Simulation summary

GFN1-xTB (tight binding) gives InGa2As3 (space group I-4m2, No. 119) a mean atomic volume of 24.5 Å^3/atom.

DFT-PBEsol predicts that CoPtSi2 (space group Pm) (at 3 GPa) has a mean atomic volume of 12.9 Å^3/atom.

DFT-PBE gives Mn9B2Ge4 (space group I-42m, No. 121) a mean atomic volume of 11.8 Å^3/atom.

rev-vdW-DF2 gives W2Mo2Se3Te5 (space group P3m1, No. 156) a mean atomic volume of 23.5 Å^3/atom.